formula & symmetry & system & functional & remark & result \\
\hline
interstitial O near the interfaces of the Hf$_{0.5}$Zr$_{0.5}$O$_2$/SiO$_2$ stack on Si(001) & - & 0.1 Å deep on the Si side of interface 4, lower Si(001)/SiO$_2$, 2 Si bonds at q = 0, 2 Si bonds at q = -2 & DFT-r2SCAN & one site in one model; one charge is only metastable; the defect moves or rebonds away from this site; not converged with the cell's size; its depth differs with its charge; the same calculation in HSE06 missed its lab check & E$_t$ − E$_v$ (0/-2), Si 1.72 eV; E$_t$ − E$_v$ (-1/-2), Si 1.64 eV \\
bare ($\bar{1}$11)-oriented monoclinic HfO$_2$ surface & - & one impact of a neutral 50 eV Ar atom, tilted 30° from normal incidence, impact parameter 1.97 Å relative to O 1.0 Å under the top and 0.48 Å relative to Hf 1.5 Å under the top, 0 K & r2SCAN molecular dynamics & one trajectory, not a mean & Ar projectile depth at deepest penetration (from the topmost host atom, positive downward) 0.11 angstrom; distance of closest approach between the projectile and any Hf atom 1.42 angstrom; distance of closest approach between the projectile and any O atom 1.96 angstrom; energy of the most energetic O recoil in the target 2.01 eV; energy of the most energetic Hf recoil in the target 17.78 eV \\
a-In–Ga–Zn–O with cation ratio In:Ga:Zn = 1:4:1 & - & O atom (bonded to 1 In, 1 Ga and 1 Zn; 3.87 Å from the defect) at interstitial H (charge -1; as a hydroxyl; nearest metals Ga at 2.4 Å, Ga at 2.7 Å, In at 2.8 Å, In at 3.0 Å and Ga at 3.1 Å) & LAK on r2SCAN geometries & such values missed their lab check; a learned potential made the glass; metals trap two of the electrons, and in HSE06 such forms are almost never as stable as charge +1 & nuclear quadrupole coupling constant C_Q of ¹⁷O 5.05 MHz \\
freestanding (211)-oriented antipolar Pbca Hf$_{0.5}$Zr$_{0.5}$O$_2$ thin film with a thickness of 5 cation layers & - & indices based on a 10.0 × 5.2 × 5.1 Å unit cell, layered Hf/Zr ordering, 3 adsorbed HF per face, 90 Å² surface cell & LDA on r2SCAN+rVV10 geometries & not checked against measurements & surface energy per unit area (mean of both faces, relative to the crystal and free HF at 0 K) 0.3 J m⁻²; formation energy relative to monoclinic P21/c bulk and gas-phase HF at 0 K 103.2 meV per cation; ΔE$_{bulk}$ of the parent phase relative to the m-phase (P21/c) 26.8 meV per cation; average adsorption energy E$_{ads}$ per HF molecule, referenced to the clean slab (negative if favourable) -2.287 eV \\
the reaction MoOCl4* → MoOCl3* + Cl* on Si-terminated tetragonal MoSi2(112) precovered with 6.5 CH3 per nm² & - & 1.24 nm² cell & RPBE//rev-vdW-DF2 & the surface itself rearranges; the layer rearranges into a higher form than its reference, and a lower one may exist; an adsorbed state may be short-lived; the layer has a lower arrangement that the search missed; the barrier may be too high, as the path starts above the reactants' lowest state; may include a further rebuilding of the surface; the reactant is unbound in this method, so this means little & activation energy from the adsorbed reactant 0.68 eV \\
reactant complex of the gas-phase oxidative addition Ir(MeCp) + H2S → IrH(MeCp)(SH) & - & S = 1 & ωB97X-D3(BJ) & - & d(S–H) for the bond broken by the reaction 1.35 angstrom; S–H Mayer BO (bond cleaved in the reaction) 0.93; Ir–S distance (bond formed in the reaction) 2.27 angstrom; MBO(Ir–S) for the bond formed during the reaction 0.89; Ir–H distance (bond formed in the reaction) 2.99 angstrom; MBO(Ir–H) for the bond formed during the reaction 0.00 \\
conversion of [Pt(OH)$_4$(H$_2$O)$_2$] to [Pt(C$_2$H$_3$O$_2$)(OH)$_3$(H$_2$O)$_2$] in water with uptake of C$_2$H$_4$O$_2$ and release of H$_2$O & - & ligand, in any protonation state: acetate & DLPNO-CCSD(T)/CBS//B3LYP-D4 plus ωB97M-V/SMD solvation with no outer waters & not checked against measurements, and ωB97M-V/SMD's mean absolute error on binding constants is 9.3 log units & log K value for the reaction at 25 °C 6.0 \\
α-Al2O3 & R-3c & Ga on Al's site next to Zr on Al's site, charge 0, spin 1/2, about C1 symmetry, nucleus: O with 3 Al at 1.80 to 1.96 Å and 1 Zr at 2.07 Å, 2.07 Å from the atom with the most spin & r2SCAN on HSE06 geometries & this charge is never the stable one & nuclear quadrupole coupling constant of ¹⁷O 2.31 MHz; ∫(ρ↑ − ρ↓) dV over the atom's Voronoi cell 0.068 electrons \\
Pd on W's site in amorphous Ta40W35Si25 & - & mean over sites & RPBE on r2SCAN geometries & not checked against measurements; a learned potential made the glass; only 1 site gave a value; sites were chosen for an easy hop of the host's atom & vacancy binding energy, E$_b$, with a neighbouring W vacancy (positive if attractive) 0.23 eV; activation barrier for a jump into an adjacent vacant W site 2.02 eV; vacancy-mechanism activation energy referenced to W self-diffusion, ΔE$_m$ − E$_b$ with E$_b$ positive for attraction -0.80 eV \\
amorphous InZnO_x (In/Zn = 1/2) & - & O atom (bonded to 1 In and 2 Zn; 3.73 Å from the defect) at interstitial H (charge -1; as a hydroxyl; nearest metals Zn at 2.3 Å, In at 2.4 Å, Zn at 2.5 Å, Zn at 2.6 Å and In at 3.1 Å) & DFT-r2SCAN & not checked against measurements; a learned potential made the glass; it may ionize in a larger cell; metals trap two of the electrons, and in HSE06 such forms are almost never as stable as charge +1; includes a lasting rearrangement of the glass; without the cell's charged background, about 0.2 eV higher per unit of positive charge; with the core hole its sign may differ & initial-state O 1s core-level binding energy shift relative to the O average in the defect-free film -0.36 eV; initial-state O 1s core-level binding energy shift relative to the same atom in the defect-free structure -0.15 eV \\
tetragonal TiSrO$_3$ & I4/mcm, tetragonal & Ru-for-Ti substitution (RuTi), charge 0, spin 1, about C1 symmetry, nucleus: O with 1 Ti at 1.94 Å, 1 Ru at 1.99 Å and 4 Sr at 2.72 to 2.78 Å, 1.99 Å from the atom with the most spin & DFT-HSE06 & some of the distortion may be the host's own & ¹⁷O isotropic hyperfine coupling constant -0.54 MHz; ¹⁷O dipolar hyperfine coupling T (A∥ = a$_{iso}$ + 2T) -4.13 MHz; nuclear quadrupole coupling constant of ¹⁷O -4.28 MHz; asymmetry parameter of the electric-field-gradient (EFG) tensor 0.28; ∫(ρ↑ − ρ↓) dV over the atom's Voronoi cell 0.043 electrons; p contribution to the site's PAW-sphere spin magnetisation 0.027 electrons \\
H_i near the HfO$_2$/GaAs(001) interface with Ga termination & - & 5.4 Å into the GaAs from interface 2, the lower cation-terminated (001) face of GaAs against HfO2, bonded to 1 As + 1 Ga at charge +1, bonded to 1 Ga at charge -1 & HISS & one site in one model; a metastable level in HSE06; the same calculation in HSE06 missed its lab check & (+1/0) charge transition level above the VBM of GaAs 1.40 eV \\
aqueous cleavage of the Si-O bond of Si(OH)2F-OH by HO2⁻ (keeping its O-O bond) & - & plus 3 explicit H2O, etchant conc. 1 M, proceeding associatively & ωB97M-V/C-PCM//B3LYP-D4 & this method missed its lab check & reactant-complex free energy at 25 °C, referenced to the free reactants -26.7 kJ/mol; first transition-state free energy referenced to the reactants at infinite separation (silicon–oxygen bond formation, 25 °C) 0.3 kJ/mol; relative Gibbs energy of the intermediate adduct (25 °C, separated reactants taken as zero) -27.0 kJ/mol; ΔG(TS2, Si–O cleavage + H transfer) vs. separated reactants at 25 °C 29.0 kJ/mol; ΔG(separated reactants → product complex) at 25 °C -9.9 kJ/mol \\
CH$_3$F* → CH$_3$* + F* step on a θ-CuAl$_2$(101) slab with mixed Al/Cu termination & - & - & RPBE//rev-vdW-DF2 & not checked against measurements & reaction energy E$_{rxn}$, non-interacting separate adsorbates -2.04 eV \\
gas-phase reaction Rh(CH$_2$CHCH$_2$)$_3$ + CH$_3$SH → Rh(CH$_2$CHCH$_2$)$_2$(CH$_3$S) + CH$_3$CHCH$_2$ & - & - & ωB97M-V//ωB97X-D3(BJ) & - & quantum tunnelling correction factor at 100 °C from the Eckart model for the highest transition state 2.8; quantum tunnelling correction factor at 200 °C from the Eckart model for the highest transition state 1.9; quantum tunnelling correction factor at 300 °C from the Eckart model for the highest transition state 1.6; quantum tunnelling correction factor at 400 °C from the Eckart model for the highest transition state 1.4 \\
Pca2₁ HfO$_2$ with Ba on 3.12% and Mo on 3.12% of the cation sites & - & no applied stress, random alloy modelled by one Hf$_{30}$BaMoO$_{64}$ SQS, single-domain, axis convention: 1 the longest axis, 3 parallel to P on the fluorite-referenced branch & DFT (LDA) & not checked against measurements & C$_{44}$ 90 GPa; C$_{55}$ 91 GPa; C$_{66}$ 129 GPa \\
reactant complex of the gas-phase insertion Co(tmeda)Cl2 + SiF2 → Co(SiClF2)(tmeda)Cl & - & quartet; tmeda: tetramethylethylenediamine & ωB97M-V//ωB97X-D3(BJ) & not checked against measurements & enthalpy at 298 K with respect to the infinitely separated reactants -55.0 kJ/mol \\
HNMe2 adsorbed on β-Si3N4(0001) with 6.0 Si-H and 6.0 NH per nm² & - & molecular adsorbate, areal density 0.67 nm⁻² & ωB97M-V//r2SCAN+rVV10 & not checked against measurements & E$_{ad}$ (negative values indicate attraction to the surface) -0.54 eV \\
isolated Pd atom adsorbed on the bare (101) facet of anatase TiO$_2$ & - & - & transition-state theory on r2SCAN+rVV10 & this method missed its lab check on barriers & single-path hopping rate in the most favourable direction at 25 °C 1.4e+07 s⁻¹; single-path hopping rate in the most favourable direction at 100 °C 2e+08 s⁻¹; single-path hopping rate in the most favourable direction at 250 °C 4.2e+09 s⁻¹; single-path hopping rate in the most favourable direction at 400 °C 2.3e+10 s⁻¹ \\
low-density amorphous InGaZnO$_4$ (5.24 g/cm³) & - & O atom (neighbours Ga at 1.75 Å (which has 4 O), Zn at 1.90 Å (4 O), In at 2.16 Å (4 O); 3.3 Å from the defect) at an O vacancy with one H 2.5 Å away (charge -1; as H on metal; the missing O was bonded to 2 In and 2 Zn; the metals nearest to the vacant site are In at 1.7 Å, Zn at 1.8 Å, In at 2.1 Å, Zn at 2.3 Å and Ga at 3.4 Å) & HSE06 ΔSCF on r2SCAN geometries & not checked against measurements; a learned potential made the glass; it may ionize in a larger cell; metals trap two of the electrons, and in HSE06 such forms are almost never as stable as charge +1; without the cell's charged background, about 0.2 eV higher per unit of positive charge & O 1s core-level binding energy shift relative to the O average in the defect-free film -0.51 eV \\
a-Ta$_3$N$_5$ & - & reaction Ta-N + H2S → Ta-SH + H-N of one molecule with one Ta-N bond, one site selected for a low-lying product, d(Ta–N) = 1.94 Å, ∠Ta–N–Ta = 100° and 102° involving this bond, attacked Ta with 5 N neighbors, leaving N with 3 Ta & PBE0-D3(BJ) on r2SCAN+rVV10 geometries & a learned potential made the glass; the molecule falls apart with no barrier; the attacked bond doesn't fully break & computed HOMO–LUMO gap of the product cell at Γ 2.97 eV \\
reaction Rh(CH2CHCHCH2)(Cp)* → Rh(CH2CHCCH2)(Cp)* + H* on Rh(111) precovered with 1.9 (Cp) per nm² & - & cell cross-section 1.57 nm^2 & r2SCAN+rVV10//rev-vdW-DF2 & the same calculation in rev-vdW-DF2 missed its lab check on clean surfaces' barriers; DFT didn't follow the whole path; the slab's lower magnetic state isn't used; it binds differently on the clean surface & transition-state energy relative to that on the clean surface, both referenced to the gas phase 1.24 eV \\
a-In–Ga–Zn–O with cation ratio In:Ga:Zn = 3:1:1 & - & O atom (bonded to 4 In; 3.20 Å from the defect) at an O vacancy (charge 0; the missing O was bonded to 4 In; nearest metals In at 1.8 Å, In at 2.1 Å, In at 2.4 Å, In at 2.6 Å and In at 3.8 Å) & DFT-r2SCAN & not checked against measurements; a learned potential made the glass; with the core hole its sign may differ & initial-state O 1s core-level binding energy shift relative to the O average in the defect-free film -0.22 eV; initial-state O 1s core-level binding energy shift relative to the same atom in the defect-free structure -0.11 eV \\
gaseous InCl2(OtBu) & - & name: (tert-butoxo)dichloroindium & G0W0@ωB97X-D3(BJ)//ωB97X-D3(BJ) & not checked against measurements & binding energy of the occupied level numbered 20 from the HOMO, degenerate sets counted once 26.3 eV; binding energy of the occupied level numbered 21 from the HOMO, degenerate sets counted once 30.4 eV \\